Simulation summary

When CsRbK2ZnAs2 (R3m) is calculated with DFT-r2SCAN (remark: without LO-TO splitting), the maximum zone-center phonon frequency (no LO-TO splitting) is 330 1/cm.
We ran SOGGA11 on SrSn5 (#191) (remark: without LO-TO splitting) and found that its maximum zone-center phonon frequency (no LO-TO splitting) is 138 1/cm.
We ran DFT-r2SCAN on CaPbHf2O6 (#44) (+2% biaxial strain in the (100) plane) (remark: without LO-TO splitting) and found that its maximum zone-center phonon frequency (no LO-TO splitting) is 784 1/cm.
When LiTiIrSn (#216) is calculated with AM05 (remark: without LO-TO splitting), the maximum zone-center phonon frequency (no LO-TO splitting) is 415 1/cm.
When CoNi2Cu (P4/mmm) (on the lattice of CoPt2Cu) is calculated with optPBE-vdW (remark: without LO-TO splitting), the maximum zone-center phonon frequency (no LO-TO splitting) is 180 1/cm.
When LiMgZrAu (F-43m) is calculated with PET-MAD-S 1.6 (machine-learned potential) (remark: without LO-TO splitting), the maximum zone-center phonon frequency (no LO-TO splitting) is 348 1/cm.
We ran DFT-PBEsol on ordered Ta0.5Nb0.5Al3 (#123) (on the lattice of TaNbW6) (remark: without LO-TO splitting) and found that its maximum zone-center phonon frequency (no LO-TO splitting) is 295 1/cm.
We ran DFT-PBEsol on SiGe7 (P-4m2) (remark: without LO-TO splitting) and found that its maximum zone-center phonon frequency (no LO-TO splitting) is 387 1/cm.
When In2NP (#156) is calculated with DFT-PBEsol (remark: without LO-TO splitting), the maximum zone-center phonon frequency (no LO-TO splitting) is 524 1/cm.
We ran MACE-MPA-0 (machine-learned potential) on barium orthogermanate (Ba2GeO4) (#139) (-1% uniaxial strain along [001]) (remark: without LO-TO splitting) and found that its maximum zone-center phonon frequency (no LO-TO splitting) is 523 1/cm.
We ran DFT-PBEsol on CaAgO2 (#123) (remark: without LO-TO splitting) and found that its maximum zone-center phonon frequency (no LO-TO splitting) is 629 1/cm.
When Ba2SrMn2O8 (#166) (+1.5% biaxial strain in the (0001) plane, other dimensions held) is calculated with DFT-r2SCAN (remark: without LO-TO splitting), the maximum zone-center phonon frequency (no LO-TO splitting) is 868 1/cm.
When InAlNSb (#160) is calculated with PET-OMat-S (machine-learned potential) (remark: doubtful: it relaxed to a cell whose proportions differ from the given one's by over 8%; without LO-TO splitting), the maximum zone-center phonon frequency (no LO-TO splitting) is 533 1/cm.
We ran DFT-PBEsol on Hg3SeTe2 (P63mc) (remark: without LO-TO splitting) and found that its maximum zone-center phonon frequency (no LO-TO splitting) is 162 1/cm.
When TiVMo2O6 (#146) (+2.4% biaxial strain in the (0001) plane) is calculated with DFT-PBEsol (remark: doubtful: it relaxed to a cell whose proportions differ from the given one's by over 8%; without LO-TO splitting), the maximum zone-center phonon frequency (no LO-TO splitting) is 600 1/cm.
We ran r2SCAN+D3(BJ) on GaBr2I (P-1) (remark: without LO-TO splitting) and found that its maximum zone-center phonon frequency (no LO-TO splitting) is 316 1/cm.
We ran DFT-HSE06 on Au2SnSb (#166) (remark: without LO-TO splitting) and found that its maximum zone-center phonon frequency (no LO-TO splitting) is 116 1/cm.
When Na2AsH (#107) is calculated with PET-OMAD-S (machine-learned potential) (remark: without LO-TO splitting), the maximum zone-center phonon frequency (no LO-TO splitting) is 1945 1/cm.
When Mg3Hg3Se2S4 (#8) is calculated with DFT-PBEsol (remark: without LO-TO splitting), the maximum zone-center phonon frequency (no LO-TO splitting) is 345 1/cm.
We ran PET-OMAD-S (machine-learned potential) on V4ZnC2P (#187) (remark: without LO-TO splitting) and found that its maximum zone-center phonon frequency (no LO-TO splitting) is 701 1/cm.
When Ti3S2Se4 (#164) is calculated with HSE06+D3(BJ) (remark: without LO-TO splitting), the maximum zone-center phonon frequency (no LO-TO splitting) is 412 1/cm.
We ran DFT-r2SCAN on TaIr2Cu (#139) (+0.8% biaxial strain in the (001) plane) (remark: without LO-TO splitting) and found that its maximum zone-center phonon frequency (no LO-TO splitting) is 203 1/cm.
When TaF4 (I4/mmm) (-3% biaxial strain in the (001) plane, other dimensions held) is calculated with rVV10 (remark: without LO-TO splitting), the maximum zone-center phonon frequency (no LO-TO splitting) is 628 1/cm.
We ran DFT-r2SCAN on Sn3Si4C3 (R3m) (remark: doubtful: the k-mesh, or the interpolation on it, may be too coarse; without LO-TO splitting) and found that its maximum zone-center phonon frequency (no LO-TO splitting) is 814 1/cm.